DFT results

GLLB-SC run on ordered Hf₀.₅Zr₀.₅S₂ (P2/m), 2D form, 3 layers (remark: doubtful) finished: electron effective mass = 0.47 m0
r²SCAN run on ordered AgBr₀.₇₅Cl₀.₂₅ (P4̄3m) finished: electron effective mass = 0.26 m0
revPBE run on Na₆SbPS₈ (P4̄) finished: electron effective mass = 0.62 m0
PBEsol run on Ga₃As₂PO₁₂ (C2) finished: electron effective mass = 0.49 m0
RPBE+D3 run on ordered MgBr₁.₅Cl₀.₅ (Cm) finished: electron effective mass = 0.34 m0
PBE run on ordered In₀.₄Al₀.₆As (C2) finished: electron effective mass = 0.07 m0
PBE+D3(BJ) run on Al₂In₄Se₃S₃ (Cm) (remark: doubtful) finished: electron effective mass = 0.39 m0
revPBE+D3(BJ) run on SrH₄O₃ (Pmc2₁), 2D form, 2 layers finished: electron effective mass = 0.53 m0
PBE+D3(BJ) run on ordered Mo₀.₅W₀.₅S₂ (Cm), 2D form, 3 layers (remark: doubtful) finished: electron effective mass = 0.80 m0
PBEsol run on LuYSi₂O₇ (C2) finished: electron effective mass = 0.49 m0
PBE+D3(BJ) run on Sn2S3Se (Cm), sheet, 1 layer (remark: doubtful) finished: electron effective mass = 0.36 m0
PBEsol run on Ga₂InScO₆ (Cm) finished: electron effective mass = 0.29 m0
optB88-vdW run on NbTaSc₂Ba₄O₁₂ (I4/mmm) (remark: doubtful) finished: electron effective mass = 0.45 m0
r2SCAN+D3(BJ) run on Sn₃ZrSe₃S₅ (P1) finished: electron effective mass = 0.49 m0
PBE run on Zn₂MgSi₃N₆ (P31m) finished: electron effective mass = 0.25 m0
LDA run on r-BN (R3m), sheet, 3 layers finished: electron effective mass = 0.49 m0